| Formula | Symmetry | Functional | Remark | Theoretical band gap [eV] | experimental value |
|---|---|---|---|---|---|
| tetragonal NdAc | #123 | r²SCAN | 4f levels left out | 0.00 | - |
| rhombohedral Al4C3 | #166 | r²SCAN | - | 1.70 | band gap = 3.0 eV (approximate value) |
| orthorhombic W2Mn2FeB5 | #63 | r²SCAN | - | 0.00 | - |
| rhombohedral MgSc2SiO6 | #146 | HSE | - | 6.57 | - |
| rhombohedral Cu2Mg2Se2S | #160 | HSEsol | - | 1.72 | - |
| CuHgSCl | Pmma | HSE | - | 2.04 | CuHgSCl (orthorhombic): band gap = 1.52 eV (298 K) |
| orthorhombic Bi2SiO5 | #36 | DD-r2SCANH with spin-orbit coupling | - | 4.49 | - |
| β-Ca3N2 | - | HSE | - | 1.72 | Ca3N2 (α, anti-bixbyite, Ia-3): band gap = 1.55 eV |
| Li2NiTiO4 | Imma | r²SCAN | - | 1.73 | - |
| orthorhombic SrCaPb2O6 | #31 | DD-r2SCANH with spin-orbit coupling | - | 1.97 | - |
| orthorhombic BaNi2S3 | #63 | r²SCAN | - | 0.00 | - |
| tetragonal HgZrF6 | #141 | r²SCAN | - | 3.38 | - |
| rhombohedral AgSiBO4 | #166 | HSE | - | 4.03 | - |
| orthorhombic K2Na2PdH4 | #63 | HSE | - | 0.87 | - |
| triclinic Li4H(NH2)3 | #1 | HSE | - | 5.50 | - |
| NaSbTeO6 | P21 | HSE | - | 2.76 | - |